{"formula": "MgIr2/4H-SiC (0001) interface", "xc": "r²SCAN", "interfacial energy per unit area (γ_int) [J/m^2]": 0.86}
{"formula": "W on Cd2SeTe(110)", "xc": "r²SCAN", "interfacial energy per unit area (γ_int) [J/m^2]": 2.01}
{"formula": "VB on GaAs(001)", "xc": "r²SCAN", "interfacial energy per unit area (γ_int) [J/m^2]": 2.26}
{"formula": "ZrC/ZnO (10-10) interface", "xc": "r²SCAN", "interfacial energy per unit area (γ_int) [J/m^2]": -0.59}
{"formula": "K/Si (111) interface", "xc": "r²SCAN", "interfacial energy per unit area (γ_int) [J/m^2]": 0.43}
{"formula": "NbCo2/c-BN (001) interface", "xc": "r²SCAN", "interfacial energy per unit area (γ_int) [J/m^2]": 3.63}
{"formula": "Ta2B/InGaAs2 (110) interface", "xc": "r²SCAN", "interfacial energy per unit area (γ_int) [J/m^2]": 1.28}
{"formula": "VPt on β-Ga2O3(001)", "xc": "r²SCAN", "interfacial energy per unit area (γ_int) [J/m^2]": 0.68}
{"formula": "LaSi/Si (100) interface, with B segregated at the interface", "xc": "r²SCAN", "interfacial energy per unit area (γ_int) [J/m^2]": 0.66}
{"formula": "NbB/ZnO (0001) interface", "xc": "r²SCAN", "interfacial energy per unit area (γ_int) [J/m^2]": -0.27}
{"formula": "Ta3Au/BP (110) interface", "xc": "r²SCAN", "interfacial energy per unit area (γ_int) [J/m^2]": 0.68}
{"formula": "Au2Ga/β-Ga2O3 (100) interface", "xc": "r²SCAN", "interfacial energy per unit area (γ_int) [J/m^2]": 1.10}
{"formula": "La3Se4/In2AsP (001) interface", "xc": "r²SCAN", "interfacial energy per unit area (γ_int) [J/m^2]": 0.46}
{"formula": "Mg2Cu/β-Ga2O3 (-201) interface", "xc": "r²SCAN", "interfacial energy per unit area (γ_int) [J/m^2]": -5.11}
{"formula": "Ni2Ga3/Si (111) interface", "xc": "r²SCAN", "interfacial energy per unit area (γ_int) [J/m^2]": 0.55}
{"formula": "La on AlN(0001)", "xc": "r²SCAN", "interfacial energy per unit area (γ_int) [J/m^2]": 1.18}
{"formula": "V2C/InP (100) interface", "xc": "r²SCAN", "interfacial energy per unit area (γ_int) [J/m^2]": 0.84}
{"formula": "C49-TiSi2/Si (111) interface, with As segregated at the interface", "xc": "r²SCAN", "interfacial energy per unit area (γ_int) [J/m^2]": 1.21}
{"formula": "NbB2 on Cd2SeTe(001)", "xc": "r²SCAN", "interfacial energy per unit area (γ_int) [J/m^2]": 1.37}
{"formula": "NiAl on 4H-SiC(0001)", "xc": "r²SCAN", "interfacial energy per unit area (γ_int) [J/m^2]": 2.13}
{"formula": "CoSi2/InAs (110) interface", "xc": "r²SCAN", "interfacial energy per unit area (γ_int) [J/m^2]": 1.41}
{"formula": "TiC on H-terminated diamond(001)", "xc": "r²SCAN", "interfacial energy per unit area (γ_int) [J/m^2]": 2.19}
{"formula": "Sn4As3/AlGaN2 (000-1) interface", "xc": "r²SCAN", "interfacial energy per unit area (γ_int) [J/m^2]": 1.53}
{"formula": "V/BAs (110) interface", "xc": "r²SCAN", "interfacial energy per unit area (γ_int) [J/m^2]": 0.74}